Relaxed structures from a DFT study of gaseous SiMe3(hfac); name: (hexafluoroacetylacetonato)trimethylsilane

They can include metastable forms and fragments. An ion may have rearranged or come apart. Learned potentials proposed many of the starting structures.

The neutral form of SiMe3(hfac) (8 C, 6 F, 10 H, 2 O and 1 Si atoms, singlet), relaxed in ωB97X-D3(BJ):
27
pbc="F F F"
Si 0.09 0.588 -1.5
C -1.649 -0.018 -1.244
H -1.678 -1.115 -1.142
H -2.255 0.247 -2.125
H -2.119 0.433 -0.36
C 0.271 2.431 -1.465
H -0.259 2.877 -2.322
H 1.333 2.713 -1.543
H -0.136 2.852 -0.537
C 0.808 -0.119 -3.063
H 0.274 0.277 -3.942
H 0.73 -1.217 -3.081
H 1.871 0.15 -3.163
F -0.172 0.23 4.559
C -1.136 0.441 3.643
F -2.033 -0.561 3.755
F -1.747 1.587 3.927
C -0.525 0.452 2.211
O -0.631 1.451 1.538
C 0.138 -0.799 1.826
C 0.845 -0.938 0.683
C 1.544 -2.263 0.36
F 1.053 -2.761 -0.794
F 2.862 -2.078 0.195
F 1.369 -3.19 1.312
O 1.064 -0.026 -0.24
H 0.089 -1.643 2.514

The cation of SiMe3(hfac) (8 C, 6 F, 10 H, 2 O and 1 Si atoms, charge +1, doublet), relaxed in ωB97X-D3(BJ):
27
pbc="F F F"
Si -0.627 0.698 -0.515
C -2.384 0.244 -0.725
H -2.598 -0.74 -0.279
H -2.683 0.225 -1.782
H -3 0.996 -0.205
C 0.145 2.144 -1.321
H -0.089 2.193 -2.392
H 1.238 2.133 -1.196
H -0.245 3.057 -0.839
C -0.42 -0.452 -3.336
H -1.064 0.223 -3.904
H -0.811 -1.428 -3.036
H 0.664 -0.315 -3.384
F 0.51 2.23 3.481
C 0.078 0.97 3.499
F 0.807 0.262 4.357
F -1.201 0.943 3.872
C 0.192 0.383 2.073
O -0.477 1.034 1.199
C 0.959 -0.751 1.803
C 1.017 -1.214 0.498
C 1.844 -2.457 0.103
F 1.026 -3.364 -0.43
F 2.757 -2.098 -0.8
F 2.452 -2.978 1.166
O 0.41 -0.68 -0.506
H 1.503 -1.259 2.599

The anion of SiMe3(hfac) (8 C, 6 F, 10 H, 2 O and 1 Si atoms, charge -1, doublet), relaxed in ωB97X-D3(BJ):
27
pbc="F F F"
Si 0.161 0.585 -1.39
C -1.604 0.054 -1.108
H -1.663 -1.044 -1.03
H -2.231 0.372 -1.959
H -1.996 0.496 -0.182
C 0.396 2.434 -1.382
H -0.199 2.906 -2.183
H 1.457 2.682 -1.553
H 0.089 2.834 -0.406
C 0.693 -0.054 -3.079
H 0.09 0.397 -3.885
H 0.581 -1.149 -3.131
H 1.753 0.185 -3.269
F -0.719 1.41 4.323
C -1.206 0.454 3.487
F -1.179 -0.707 4.198
F -2.523 0.754 3.32
C -0.455 0.409 2.158
O -0.49 1.488 1.491
C 0.167 -0.81 1.802
C 0.909 -1.045 0.651
C 1.51 -2.366 0.338
F 1.051 -2.892 -0.847
F 2.867 -2.327 0.178
F 1.268 -3.306 1.281
O 1.216 -0.11 -0.306
H 0.061 -1.653 2.484

The neutral form of SiMe2(hfac) (7 C, 6 F, 7 H, 2 O and 1 Si atoms, doublet), relaxed in ωB97X-D3(BJ):
23
pbc="F F F"
Si -0.006 0.947 0.931
C -1.813 1.06 1.285
H -2.02 0.826 2.341
H -2.372 0.347 0.659
H -2.191 2.073 1.073
C 1.075 2.077 1.896
H 2.13 1.94 1.616
H 0.971 1.881 2.975
H 0.798 3.127 1.71
F -1.12 1.334 -3.174
C 0.004 0.605 -3.003
F -0.062 -0.448 -3.838
F 1.034 1.379 -3.397
C 0.159 0.163 -1.572
O 0.255 1.199 -0.706
C 0.21 -1.168 -1.176
C 0.383 -1.532 0.153
C 0.466 -2.958 0.628
F 1.636 -3.208 1.249
F 0.35 -3.825 -0.394
F -0.513 -3.238 1.515
O 0.504 -0.633 1.159
H 0.123 -1.948 -1.931

The cation of SiMe2(hfac) (7 C, 6 F, 7 H, 2 O and 1 Si atoms, charge +1, singlet), relaxed in ωB97X-D3(BJ):
23
pbc="F F F"
Si 0.296 0.507 -1.281
C 1.875 0.108 -2.094
H 1.685 -0.404 -3.052
H 2.433 1.034 -2.311
H 2.505 -0.542 -1.469
C -0.942 1.566 -2.093
H -1.254 1.116 -3.05
H -1.836 1.709 -1.466
H -0.507 2.554 -2.312
F 0.183 2.671 2.524
C 0.709 1.454 2.642
F 0.287 0.893 3.772
F 2.039 1.54 2.656
C 0.283 0.606 1.422
O 0.617 1.134 0.296
C -0.381 -0.609 1.564
C -0.709 -1.336 0.424
C -1.403 -2.715 0.504
F -2.517 -2.683 -0.224
F -0.572 -3.633 0.012
F -1.702 -3.014 1.765
O -0.462 -0.963 -0.783
H -0.628 -0.991 2.553

The anion of SiMe2(hfac) (7 C, 6 F, 7 H, 2 O and 1 Si atoms, charge -1, singlet), relaxed in ωB97X-D3(BJ):
23
pbc="F F F"
Si 0.401 0.89 0.818
C -1.387 1.112 1.295
H -1.549 0.886 2.361
H -1.998 0.416 0.7
H -1.735 2.138 1.089
C 1.54 2.018 1.762
H 2.581 1.856 1.442
H 1.473 1.821 2.844
H 1.28 3.073 1.583
F -1.458 1.461 -2.854
C -0.377 0.595 -2.917
F -0.782 -0.427 -3.718
F 0.538 1.315 -3.653
C 0.117 0.132 -1.624
O 0.597 1.181 -0.796
C -0.004 -1.163 -1.142
C 0.351 -1.586 0.131
C 0.074 -2.908 0.684
F 1.156 -3.517 1.28
F -0.378 -3.783 -0.253
F -0.875 -2.93 1.695
O 0.864 -0.672 1.089
H -0.43 -1.908 -1.815
